Sn2Hf2Ge4SO15 (space group Cm, monoclinic), far pair by r²SCAN (remark: doubtful: it includes the strain energy of another functional's geometry) → E_int of the pair (< 0 for attraction) -0.627 eV
Ag2FeLa5 (space group Pbam, orthorhombic), (100) surface, 9.1 Å film by r²SCAN → density of states within about 0.2 eV of the Fermi energy 0.963 states/eV per atom
ZrY2Sb3 (space group I4/mmm, tetragonal), P replacing Sb (next to 2 Y and 4 Zr), 1 in 15 by BEEF-vdW → density of states within about 0.4 eV of the Fermi energy 0.291 states/eV per atom
MoWTi2C4 (space group R3m, rhombohedral), (11-20) surface, 4.6 Å film by LDA → density of states within about 0.2 eV of the Fermi energy 0.509 states/eV per atom
HfSiC2 (space group P3m1, trigonal), neutral C monovacancy (site 3 of 8), 48-atom cell, from the pure elements by PET-OMAD-S+D3(BJ) (machine-learned potential) → formation enthalpy 2.24 eV
Ru6ZrSc5 (space group Immm, orthorhombic), (001) surface, 20.2 Å film by LDA → density of states within about 0.2 eV of the Fermi energy 0.812 states/eV per atom
AlB2-type MgB2 (space group P6/mmm, hexagonal), Be replacing Mg, 1 in 24 by r2SCAN+D4 → density of states within about 0.4 eV of the Fermi energy 0.202 states/eV per atom
Ru2NbTi (space group P4/mmm, tetragonal), vanadium replacing Nb, 1 in 8 by GGA-PBEsol → ΔE_sub 0.05 eV